* trigonal IrLa<sub>2</sub> in P-3m1, No. 164: SCAN volume 35.1 A^3/atom